Calculated properties

Within r2SCAN+rVV10, Au₂Sc₂SnS₄ (space group Cm) is found to have a volume of 20.7 Å3/atom. HgTiO3 (space group R3c) was studied in r2SCANh, where its volume equals 11.4 Å3/atom.